Computed values

- Si0.5Ge0.5(100), with OH on each dimer's Si and H on its Ge, on alternate sides of the row, after replacing 3.3 OH per nm² by F, 1.23 nm² supercell: r2SCAN+rVV10 (remark: one random arrangement of the alloy; this method missed its lab check on level shifts) HOMO level of the slab's upper half relative to vacuum -5.71 eV, local LUMO energy in the slab's upper half (vacuum level as zero) -4.39 eV
- m-HfO$_{2}$(-111), clean surface, 1.31 nm² supercell: HSE06//r2SCAN+rVV10 HOMO level of the slab's upper half relative to vacuum -7.53 eV, local LUMO energy in the slab's upper half (vacuum level as zero) -1.91 eV
- AlN(0001) surface with 3/4 ML NH$_{2}$ and 1/4 ML NH$_{3}$ atop Al, after substitution of F for 9.0 NH$_{2}$ per nm², 1.00 nm² supercell: HSE06//r2SCAN+rVV10 (remark: the polar slab has an unscreened field) HOMO level of the slab's upper half relative to vacuum -8.35 eV
- initially clean α-Al$_{2}$O$_{3}$(0001) slab in which 10.2 oxygen atoms per nm² have each been exchanged for 2 F, 1.37 nm² supercell: HSE06//r2SCAN+rVV10 (remark: a rebuilt layer, which a real surface needn't reach) HOMO level of the slab's upper half relative to vacuum -10.15 eV
- hydroxylated monoclinic ZrO$_{2}$(-111) with a bridging OH coverage of 4.5 per nm², in which 1.5 OH per nm² have been replaced by Cl, 1.33 nm² supercell: HSE06//r2SCAN+rVV10 HOMO level of the slab's upper half relative to vacuum -7.65 eV, local LUMO energy in the slab's upper half (vacuum level as zero) -2.31 eV
- initially bare InP(110), after adsorbing 5.4 F per nm², 1.47 nm² cell: HSE06//r2SCAN+rVV10 (remark: a rebuilt layer, which a real surface needn't reach; r2SCAN+rVV10 missed its lab check on level shifts) HOMO level of the slab's upper half relative to vacuum -6.13 eV, local LUMO energy in the slab's upper half (vacuum level as zero) -4.27 eV
- hydroxylated wz-ZnO(0001) with a bridging OH density of 5.6 nm⁻², after 1.8 nm⁻² of the OH were replaced by Br, 1.08 nm² supercell: r2SCAN+rVV10 (remark: a rebuilt layer, which a real surface needn't reach; the polar slab has an unscreened field) HOMO level of the slab's upper half relative to vacuum -5.71 eV, local LUMO energy in the slab's upper half (vacuum level as zero) -4.05 eV
- initially bare β-Si3N4(10-10), after adsorbing 3.0 HCl per nm², 1.32 nm² cell: HSE06//r2SCAN+rVV10 (remark: a rebuilt layer, which a real surface needn't reach) HOMO level of the slab's upper half relative to vacuum -6.48 eV, local LUMO energy in the slab's upper half (vacuum level as zero) -2.11 eV
- Cl-capped Si(100)-(2×1) dimer surface, one Cl per dimer atom, after F substitution of 3.4 Cl per square nanometre, 1.18 nm² supercell: r2SCAN+rVV10 (remark: this method missed its lab check on level shifts) HOMO level of the slab's upper half relative to vacuum -6.42 eV, local LUMO energy in the slab's upper half (vacuum level as zero) -5.15 eV
- bare α-quartz SiO2(0001), closed by siloxane bridges, 1.44 nm² cell: HSE06//r2SCAN+rVV10 HOMO level of the slab's upper half relative to vacuum -9.74 eV, local LUMO energy in the slab's upper half (vacuum level as zero) -1.36 eV
- a rearranged form of bare β-Ga2O3(010), after adsorbing 14.6 H per nm², 1.37 nm² cell: HSE06//r2SCAN+rVV10 (remark: a rebuilt layer, which a real surface needn't reach) HOMO level of the slab's upper half relative to vacuum -7.27 eV, local LUMO energy in the slab's upper half (vacuum level as zero) -1.52 eV
- restructured amorphous Ta$_{2}$O$_{5}$ surface bearing OH groups following uptake of 3.1 HF per nm², 1.27 nm² supercell: HSE06//r2SCAN+rVV10 (remark: one patch of a glass that a learned potential made) HOMO level of the slab's upper half relative to vacuum -8.20 eV, local LUMO energy in the slab's upper half (vacuum level as zero) -3.18 eV
- initially bare MgO(100), after adsorbing 5.7 HCl per nm², 1.41 nm² cell: HSE06//r2SCAN+rVV10 (remark: a rebuilt layer, which a real surface needn't reach) HOMO level of the slab's upper half relative to vacuum -8.23 eV, local LUMO energy in the slab's upper half (vacuum level as zero) -2.51 eV
- InGaZnO$_{4}$ (amorphous, OH-terminated, rearranged) with Cl substituted for OH at an areal density of 0.9 nm⁻², 1.16 nm² supercell: HSE06//r2SCAN+rVV10 (remark: one patch of a glass that a learned potential made) HOMO level of the slab's upper half relative to vacuum -7.93 eV, local LUMO energy in the slab's upper half (vacuum level as zero) -4.43 eV
- clean bixbyite Y$_{2}$O$_{3}$(111), 1.94 nm² supercell: HSE06//r2SCAN+rVV10 HOMO level of the slab's upper half relative to vacuum -6.37 eV, local LUMO energy in the slab's upper half (vacuum level as zero) -1.99 eV
- initially bare Ge(100), with buckled dimers (p(2×2)), after adsorbing 4.7 HBr per nm², 1.28 nm² cell: r2SCAN+rVV10 (remark: a rebuilt layer, which a real surface needn't reach; this method missed its lab check on level shifts) HOMO level of the slab's upper half relative to vacuum -5.91 eV, local LUMO energy in the slab's upper half (vacuum level as zero) -4.48 eV
- HCl-covered rutile SnO$_{2}$(110) (2.3 HCl/nm², initially bare), 1.29 nm² supercell: HSE06//r2SCAN+rVV10 (remark: sensitive to the slab's thickness) HOMO level of the slab's upper half relative to vacuum -8.90 eV, local LUMO energy in the slab's upper half (vacuum level as zero) -5.51 eV
- GaN(0001) after 1.9 HF per nm² adsorb on a surface having three Ga–OH and one Ga–H$_{2}$O per four top-layer Ga atoms, 1.05 nm² supercell: r2SCAN+rVV10 (remark: the polar slab has an unscreened field; the starting surface has a lower form) HOMO level of the slab's upper half relative to vacuum -7.03 eV, local LUMO energy in the slab's upper half (vacuum level as zero) -3.53 eV
- pristine rutile TiO$_{2}$(110) after substitution of 2 Br for each of 1.7 O/nm², 1.15 nm² supercell: HSE06//r2SCAN+rVV10 (remark: a rebuilt layer, which a real surface needn't reach; sensitive to the slab's thickness) HOMO level of the slab's upper half relative to vacuum -8.46 eV, local LUMO energy in the slab's upper half (vacuum level as zero) -5.36 eV
- fully Si–OH terminated 4H-SiC(0001) (one OH per top Si) after Cl replaces 1.0 × 10¹⁴ OH per cm², 0.98 nm² supercell: HSE06//r2SCAN+rVV10 (remark: on the hexagonally stacked one of this polytype's two terraces; r2SCAN+rVV10 missed its lab check on level shifts; the starting surface has a lower form) HOMO level of the slab's upper half relative to vacuum -6.43 eV, local LUMO energy in the slab's upper half (vacuum level as zero) -3.07 eV
- previously adsorbate-free (110) face of GaAs loaded with 6.7 HF per square nanometer, 1.35 nm² supercell: HSE06//r2SCAN+rVV10 (remark: r2SCAN+rVV10 missed its lab check on level shifts) HOMO level of the slab's upper half relative to vacuum -6.96 eV, local LUMO energy in the slab's upper half (vacuum level as zero) -4.97 eV
- initially bare In$_{2}$O$_{3}$(111) slab in the bixbyite structure with 0.6 O/nm² removed and 2 Br added in place of each, 1.78 nm² supercell: r2SCAN+rVV10 HOMO level of the slab's upper half relative to vacuum -6.77 eV, local LUMO energy in the slab's upper half (vacuum level as zero) -5.28 eV